{"formula": "Mn₂Co₄Ga", "sg": "No. 71", "xc": "DFT (r2SCAN)", "volume [Å³ per atom]": 11.5}
{"formula": "YMoN₂", "sg": "No. 62", "xc": "DFT (r2SCAN)", "volume [Å³ per atom]": 12.0}
{"formula": "Y₈Si", "sg": "No. 12", "xc": "DFT (r2SCAN)", "volume [Å³ per atom]": 31.3}
{"formula": "Ag₂GaBO₄", "sg": "No. 14", "xc": "DFT (r2SCAN)", "volume [Å³ per atom]": 11.2}